Computed values

Al2MgO4 spinel [Fd-3m], B-on-O substitution (B_O) by HSE06 hybrid DFT (remark: an unsure finite-size correction; the host's gap may be too narrow) → (5+/3+) defect level above the top of the valence band 2.44 eV, (5+/3+) defect level below the bottom of the conduction band 4.74 eV
C diffusion into the Rh(110) surface, C coverage 1.6 × 10¹⁴ cm⁻², on-surface → subsurface (to 2.15 Å depth), lowest-energy site for each by RPBE + harmonic transition-state theory on rescaled rev-vdW-DF2 geometries and vibrations → common logarithm of the first-order rate constant (s⁻¹) at 200 °C 4.5, common logarithm of the first-order rate constant (s⁻¹) at 300 °C 6.0, common logarithm of the first-order rate constant (s⁻¹) at 400 °C 7.1
amorphous indium gallium oxide with an atomic In:Ga ratio of 3:1, In atom (bonded to 5 O at 2.10 to 2.24 Å), pristine, quenched model 2 by HSE06 on r2SCAN geometries (remark: such values missed their lab check, which had only other elements; a learned potential made the glass) → ¹¹⁵In nuclear quadrupole coupling constant (C_Q) 285 MHz
reaction Ni(dmap)2(g) + 2 SiH4(g) → NiSi2(s) + 2 CH3N(CH3)CH2C(CH3)O(g) + 5 H2(g), dmap: 1-dimethylamino-2-propoxide by ωB97M-V with measured sublimation enthalpies and rev-vdW-DF2's formation energy of the solid (remark: this method missed its lab check) → ΔH_rxn(298 K) -0.69 eV
Ni4YB [P6/mmm], (10-10)-oriented single crystal, current direction [-12-10], completely diffuse boundary scattering at the surfaces by r2SCAN + a Boltzmann size-effect model (remark: not checked against measurements; its bulk resistivity comes from a calculation that missed its lab check) → electrical resistivity as a 5 nm thin film at 295 K 48.6 uOhm cm, electrical resistivity as a 10 nm thin film at 295 K 39.0 uOhm cm, electrical resistivity as a 20 nm thin film at 295 K 33.8 uOhm cm
removal of C2H4 from gaseous TaCl5(C2H4) to leave TaCl5 by r2SCAN-D4//ωB97X-D3(BJ) (remark: not checked against measurements) → energy required to break the bond at T = 0 K 0.27 eV
N_O defect in a-In-Ga-Zn-O with a cation ratio of In:Ga:Zn = 2:2:1, oxygen position formerly bound to one gallium (1.86 Å) and two indium atoms (2.09, 2.23 Å) by HSE06 (relaxed in HSE06) (remark: a learned potential made the glass; not checked against measurements, and a related check on crystals missed; the RPA puts such levels lower in energy; one site in one model; includes a lasting rearrangement of the glass) → (+/-) defect level below the bottom of the conduction band 0.96 eV
Sn2Mo [P6_222], r2SCAN-optimized geometry by DFT (PBEsol) → vF (Fermi-surface average) 3.15 ×10⁵ m/s
the gas-phase reaction YCp2Br → YCp2 + Br by a collision-limit estimate on ωB97M(2)//PBE0-D3(BJ) (remark: not checked against measurements) → upper-bound log10 k(p→∞) at 200 °C, with k in s⁻¹ -34.3, upper-bound log10 k(p→∞) at 300 °C, with k in s⁻¹ -25.2, upper-bound log10 k(p→∞) at 400 °C, with k in s⁻¹ -18.8
amorphous InGaZnO_x (In/Ga/Zn molar ratio 3/1/1), O atom (bonded to 3 In and 1 Ga; 2.42 Å from the defect) at an O vacancy (charge +2; the missing O was bonded to 3 In; nearest metals In at 2.1 Å, In at 2.2 Å, In at 2.3 Å, In at 3.2 Å and In at 3.3 Å) by r2SCAN meta-GGA (remark: such values missed their lab check; a learned potential made the glass) → oxygen-17 quadrupolar coupling C_Q -3.44 MHz, EFG asymmetry parameter η 0.70
monoclinic HfO2(-111) fluorinated to 18.3 F atoms/nm², surface F atom (bonded to Hf; 0.5 Å below the adsorbate-free surface's top heavy atom) beside intact adsorbed EtOH, adsorbate coverage of 0.76 per nm² by PBEsol ΔSCF on r2SCAN+rVV10 geometries (remark: its lab check passed, but had no case like this; the surface is metastable, as it has a lower form; a bond of the surface opens) → F 1s core ionization energy (relative to the vacuum level of the surface with no adsorbate, calibrated using one experimental peak) 691.07 eV
aqueous cleavage of the Al-F bond of AlF2(H2O)3-F by F⁻, 3 additional explicit water molecules, 1 M etchant, pathway in which the metal first binds the incoming group by PBE0-D3(BJ)/SMD//B3LYP-D4 (remark: this method missed its lab check) → reactant-complex free energy at 25 °C, referenced to the free reactants -11.8 kJ/mol, first transition-state free energy referenced to the reactants at infinite separation (aluminum–fluorine bond formation, 25 °C) 15.2 kJ/mol, intermediate free energy referenced to the free reactants (bond not yet broken, entering group other than water bonded to the metal, 25 °C) -33.9 kJ/mol, G_rel(TS2) at 25 °C (Al–F bond rupture, isolated reactants = 0) 14.5 kJ/mol, product-complex free energy at 25 °C, referenced to the free reactants -10.9 kJ/mol
Ge(110), with one H on each top Ge atom, etch step (*Ge)(*GeH)2GeF + HCl(g) → (*Ge)(*GeH)GeClF + *GeH2 (HCl breaking the Ge-Ge chain bond), 1.36 nm² cell by transition-state theory on rev-vdW-DF2//r2SCAN+rVV10 (remark: r2SCAN+rVV10 missed its lab check on barriers) → log10 reaction rate (s⁻¹ per free site, from gas, 1 Torr, 25 °C) -20.6, log10 reaction rate (s⁻¹ per free site, from gas, 1 Torr, 250 °C) -10.3, log10 reaction rate (s⁻¹ per free site, from gas, 1 Torr, 600 °C) -4.7, base-10 logarithm of the first-order rate constant in s⁻¹ for reaction of the adsorbed reactant at 25 °C -16.1, base-10 logarithm of the first-order rate constant in s⁻¹ for reaction of the adsorbed reactant at 250 °C -3.8, base-10 logarithm of the first-order rate constant in s⁻¹ for reaction of the adsorbed reactant at 600 °C 2.7
beta-Si3N4 [P6_3/m], C-on-Si substitution paired with a P-on-Si substitution (C_Si–P_Si), charge 0, spin 1/2, about C1 symmetry, nucleus: Si with 4 N at 1.73 to 1.77 Å, 3.0 Å from the atom with the most spin by r2SCAN on HSE06 geometries → N↑ − N↓ in the atom's Voronoi cell 0.022 electrons
gas-phase reaction [AlMe2(OtBu)]2 → 2 AlMe2(OtBu) by a collision-limit estimate on r2SCAN-D4//PBE0-D3(BJ) (remark: not checked against measurements) → upper-bound log10 k(p→∞) at 200 °C, with k in s⁻¹ -6.7, upper-bound log10 k(p→∞) at 300 °C, with k in s⁻¹ -1.8, upper-bound log10 k(p→∞) at 400 °C, with k in s⁻¹ 1.6
gas-phase reaction Ru(CO)4(CNMe) → Ru(CO)4 + CNMe, CNMe: methyl isocyanide by CCSD(T)//PBE0-D3(BJ) → bond dissociation enthalpy at 298 K 155.0 kJ/mol